compound; space group; system; functional; remark; result
chromium titanium vanadium oxide CrTiVO6; Pc; double counting: following, bands: r2scan, kelvin: 600, wavelength: 633; r²SCAN+DMFT at 600 K with no U on the anions, paramagnetic, at long wavelengths; -; n(ω→0) from DMFT 2.68
rubidium nickel cobalt oxide RbNi2CoO6; C2/m; -; r²SCAN+U; -; "shear modulus of elasticity 38 GPa; elastic modulus 98 GPa"
neodymium magnesium oxide Nd2MgO3; Immm; -; PBEsol; 4f moments left out; net magnetic moment μ 0.00 μB/atom
In2HfO5; Pnma; (100) surface; r²SCAN; -; surface energy 1.09 J m⁻²